the reaction BNB* → BN* + B* on Mo(110) by RPBE//rev-vdW-DF2 (remark: not checked against measurements) => ΔE_rxn (species adsorbed separately) 0.09 eV
bare ruthenium(0001), reaction HfCl4 → HfCl3* + Cl* at a full inhibitor layer of methanesulfonic acid (bound by MeSO3H → CH3SO3* + ½ H2; 5.7 per nm²), less one molecule per cell,, 1.57 nm² cell by rev-vdW-DF2//r²SCAN+rVV10 (remark: not checked against measurements; a product has no bond to the surface, and might desorb; includes a rearrangement of the surface; the inhibitors move aside, over an unknown barrier) => reaction energy before product desorption, relative to the separated reactants -1.25 eV
elementary step SiHOC(CF₃)(CHC(CF₃)(O))* → SiH* + hfac* over Ir(111), hfac: hexafluoroacetylacetonate by optB88-vdW//rev-vdW-DF2 (remark: not checked against measurements) => ΔE_rxn (species adsorbed separately) 0.37 eV
the reaction cod* + O* → cyclo[CCH2CH2CHCHCH2CH2CH]* + OH* on Rh(211), cod: 1,5-cyclooctadiene by r²SCAN+rVV10//rev-vdW-DF2 (remark: not checked against measurements; the slab's lower magnetic state isn't used) => ΔE_rxn (species adsorbed separately) -0.44 eV
the reaction WCl6* + Zn* → WCl5* + ZnCl* on W(110) by r²SCAN+rVV10//rev-vdW-DF2 (remark: this method puts whole depositions too far uphill) => ΔE_rxn (species adsorbed separately) -3.53 eV
a-SiO₂ (4.1 OH/nm²), reaction O-H* + benzaldehyde → O-(benzaldehyde·H)*, 1.45 nm² cell by r²SCAN+rVV10 (remark: not checked against measurements; one patch of a glass that a learned potential made; the slab has a lower form) => reaction energy to the adsorbed products relative to the separated reactants (annealed surface) -0.96 eV
amorphous Si3N4 with 4.3 NH2 and 4.3 NH per nm², reaction Ge2H6 → Ge2H5* + H* (with the H going to the surface's N, opening one of the surface's Si-N bonds), 1.16 nm² cell by r²SCAN+rVV10 (remark: not checked against measurements; its edge-sharing tetrahedra may be unusually reactive; one patch of a glass that a learned potential made; the slab has a lower form) => reaction energy before product desorption, relative to the separated reactants -0.07 eV
the reaction MoOI4* → MoI4* + O* on Si-terminated hexagonal MoSi2(10-11) by r²SCAN+rVV10//rev-vdW-DF2 (remark: this method puts whole depositions too far uphill; the surface itself rearranges) => ΔE_rxn (species adsorbed separately) -0.81 eV